DFT results

MS2 gives an isolated sheet of Hf1 S2 Se2 W1 (remark: doubtful) a vacuum work function of 5.7 eV.
PBE predicts that Zr6FeTe2 (P-62m) (+3% biaxial strain in the (0001) plane) has a calculated E_gap of 0.0 eV.
SCAN gives TaW2 (Fmmm) (+1.2% uniaxial strain along [001]) a density of states within about 0.2 eV of the Fermi energy of 0.423 states/eV per atom and an average v_F of 8.316 10⁵ m/s.
PBE predicts that O5 Sn1 W1 (I4mm) has a unit-cell edge length a of 5.331 Å, a lattice parameter c of 9.370 Å, a theoretical density of 4.771 g cm⁻³ and a mean nearest-neighbour distance of 1.867 Å.
MS2 predicts that In (R-3m) (remark: doubtful) has a density of states within about 0.4 eV of the Fermi energy of 0.448 states/eV per atom.
PBE gives Mn2 O4 Y1 (C2/c) (remark: not the ground state) a d_min(Y–first shell) of 2.234 Å and a d_max from Y to its first coordination shell of 2.281 Å.
PBE+D3(BJ) predicts that S3 Se1 Ti2 (P3m1) has a formation energy of -1.3 eV per atom.
PBEsol gives Ti2SnGeO8 (Cmm2) a formation energy of -2.4 eV per atom.
MACE-MPA-0 (machine-learned potential) predicts that As1 Ga1 In1 Sb1 (P3m1) has an average volume per atom of 30 Å³ per atom.
PBE gives Ag1 Pd2 V2 (Cmcm) a highest spin moment of any atom of 1.270 μ_B.
HSEsol gives Bi4 Se3 Te3 (P2/m) a calculated E_g (direct) of 0.482 eV.
PET-OMat-S (machine-learned potential) predicts that Co2Cu3Al2 (R3m) (+1% biaxial strain in the (0001) plane) has an E(ε) − E(0) of 1.832 meV/atom and an average in-plane normal stress (+ tensile, − compressive) of 2.331 GPa.